Simulation summary

[PET-OMAD-S (machine-learned potential)] Au in Im-3m: E − E_fcc = 20.02 meV per atom
[RPA@r²SCAN] bcc copper: E − E_fcc = 44.96 meV per atom
[PET-MAD-S 1.6 (machine-learned potential)] hcp aluminium in P6_3/mmc: E − E_fcc = 48.13 meV per atom
[HSE12s] hexagonal close-packed elemental lead, hcp (A3) input geometry (remark: doubtful: it includes the strain energy of another functional's geometry): E − E_fcc = 22.08 meV per atom